ZnPdZrMg in F-43m, (110) surface plane, 4.6 Å film by r2SCAN+SOC -> near-Fermi-level density of states (DOS, window half-width ≈ 0.2 eV) 0.603 states/eV per atom
VTiZr2C4 in R3m by LDA -> near-Fermi-level density of states (DOS, window half-width ≈ 0.2 eV) 0.329 states/eV per atom
Ti3MoIr2 in Cmmm by LDA -> near-Fermi-level density of states (DOS, window half-width ≈ 0.2 eV) 0.453 states/eV per atom
C14 Ir2Mg, (10-10) surface plane, 8.9 Å film by optPBE-vdW -> near-Fermi-level density of states (DOS, window half-width ≈ 0.2 eV) 0.769 states/eV per atom